Calculated properties

According to PBEsol, trigonal In3Al3P5Sb in P3m1, #156 has a Debye temperature (elastic) of 315.5 K.
At the r2SCAN level, orthorhombic TaWRu4 in Cmmm, #65 shows a Debye temperature (elastic) of 334.9 K.
At the LDA+U level, cubic SrMgTi2O6 in Fm-3m, #225 shows a Debye temperature (elastic) of 735.5 K.
According to PBEsol, tetragonal BeZnTe2 in I-42d, #122 has a Debye temperature (elastic) of 270.9 K.
At the PET-MAD-S 1.6 (machine-learned potential) level, orthorhombic Ga3AlBP5 in Imm2, #44 shows a Debye temperature (elastic) of 514.4 K.
According to SevenNet-0+D3(BJ) (machine-learned potential), monoclinic Ca2In4S5O3 in Cm, #8 has a Debye temperature (elastic) of 296.9 K.
According to PBEsol, rhombohedral LaPdCuZn in R3m, #160 has a Debye temperature (elastic) of 244.8 K.
At the PBEsol level, rhombohedral Li4CaSb2 in R-3m, #166 shows a Debye temperature (elastic) of 335.3 K.
According to PBEsol, orthorhombic La2PdSi3 in Pmm2, #25 has a Debye temperature (elastic) of 353.4 K.
According to PBEsol, trigonal SrRhO6I in P312, #149 has a Debye temperature (elastic) of 400.4 K.
According to PET-OMAD-S (machine-learned potential), monoclinic GaAl3P3As in Pm, #6 has a Debye temperature (elastic) of 432.2 K.
According to LDA, tetragonal PtPd2In in P4/mmm, #123 has a Debye temperature (elastic) of 281.2 K.